Calculations on a V(Rb)⁰ center in Rb₂PdSe₂ (space group Immm) (35 atoms per supercell) with DFT (r2SCAN) yield a mean outward NN displacement Δr around the defect of -0.031 angstrom and a max. displacement of host atoms of 0.359 angstrom. Calculations on a V(Sb)⁰ center in UAsSb (space group P4/nmm) (24 atoms per supercell) with DFT-PBEsol yield a mean outward NN displacement Δr around the defect of -0.023 angstrom and a max. displacement of host atoms of 0.081 angstrom. Calculations on a V(Mn)⁰ center in Rb₂MnF₅ (space group P4/mmm) (32 atoms per supercell) with DFT (r2SCAN) yield a mean outward NN displacement Δr around the defect of 0.428 angstrom and a max. displacement of host atoms of 0.505 angstrom. Calculations on a V(F)⁰ center in sodium hexafluorobismuthate (space group R-3) (32 atoms per supercell) with DFT (r2SCAN) yield a mean outward NN displacement Δr around the defect of -0.133 angstrom and a max. displacement of host atoms of 0.368 angstrom. Calculations on a V(Yb)⁰ center in delafossite YbAgO₂ (28 atoms per supercell) with DFT (r2SCAN) yield a mean outward NN displacement Δr around the defect of 0.325 angstrom and a max. displacement of host atoms of 0.329 angstrom. Calculations on a Co(Ti)⁰ center in TiMoCo₆ (space group Pmm2) (32 atoms per supercell) with DFT-PBEsol yield a mean outward NN displacement Δr around the defect of -0.055 angstrom and a max. displacement of host atoms of 0.075 angstrom. Calculations on a V(O)⁰ center (site 5 of 5) in K₂N₂O₅ (space group P1) (54 atoms per supercell) with DFT (r2SCAN) yield a mean outward NN displacement Δr around the defect of -0.697 angstrom and a max. displacement of host atoms of 0.750 angstrom. Calculations on a V(Os)⁰ center (6-fold site) in C14 YbOs₂ (36 atoms per supercell) with DFT (r2SCAN) yield a mean outward NN displacement Δr around the defect of 0.003 angstrom and a max. displacement of host atoms of 0.043 angstrom. With DFT (r2SCAN), we obtain for a neutral La-on-Mg antisite (9-fold site) in Mg4La3Sc (space group P4/mmm) (32-atom cell) a mean outward NN displacement Δr around the defect of 0.090 angstrom and a max. displacement of host atoms of 0.201 angstrom. Calculations on a V(Ca)⁰ center in CaIr₂Ge₂ (space group I4/mmm) (25 atoms per supercell) with DFT (r2SCAN) yield a mean outward NN displacement Δr around the defect of 0.001 angstrom and a max. displacement of host atoms of 0.062 angstrom. With DFT (r2SCAN), we obtain for a V(Ga)⁰ center in SrPt₃Ga₂ (space group P6/mmm) (36 atoms per supercell) a mean outward NN displacement Δr around the defect of -0.017 angstrom and a max. displacement of host atoms of 0.147 angstrom. Calculations on a Ge(Se)⁰ center (site 5 of 5) in ordered Sn₀.₆Ge₀.₄Se₂ (space group P-3m1) (45 atoms per supercell) with rVV10 yield a mean outward NN displacement Δr around the defect of 0.045 angstrom and a max. displacement of host atoms of 0.238 angstrom. With DFT (r2SCAN), we obtain for a neutral In vacancy in LiPtIn2 (space group Fm-3m) (32-atom cell) a mean outward NN displacement Δr around the defect of -0.514 angstrom and a max. displacement of host atoms of 1.065 angstrom. With DFT (r2SCAN), we obtain for a V(Zr)⁰ center (8-fold site) in ordered Zr₀.₇₅Ti₀.₂₅O₂ (space group I-42m) (24 atoms per supercell) a mean outward NN displacement Δr around the defect of 0.208 angstrom and a max. displacement of host atoms of 0.474 angstrom. With DFT (r2SCAN), we obtain for a N(C)⁰ center in Hf₂CN (space group R3m) (28 atoms per supercell) a mean outward NN displacement Δr around the defect of -0.023 angstrom and a max. displacement of host atoms of 0.024 angstrom. With hybrid DFT (HSE06), we obtain for a V(Lu)⁰ center in Lu₂AlNbO₇ (space group Cm) (33 atoms per supercell) a mean outward NN displacement Δr around the defect of 0.212 angstrom and a max. displacement of host atoms of 0.498 angstrom.